Calculations on Cs1 La1 O4 Ti1 (P2₁/m, No. 11) with HSE06 yield a calculated minimum direct energy gap of 5.53 eV, a calculated density of 4.13 g/cm3 and an E_hull (compound itself excluded from the hull) of 60 meV atom⁻¹.
Calculations on Mn2 P2 Sc1 (I4/mmm, No. 139) with PBE yield a largest local moment of 0.84 Bohr magnetons, a saturation magnetic polarisation J_s of 0.00 T, a magnitude of the spin polarization at the Fermi level of 0.0 % and a magnetic energy difference ΔE = E_other − E_FM (lowest-energy other order) of -14 meV per magnetic atom.
Calculations on Bi1 Pm1 Rh4 (F4̄3m, No. 216) with r2SCAN (remark: 4f moments left out) yield a magnetization M of 0.00 Bohr magnetons per atom.
Calculations on tungsten tetrachloride (WCl₄) (Fdd2, No. 43) with r2SCAN+U+rVV10 yield a calculated minimum direct energy gap of 1.42 eV.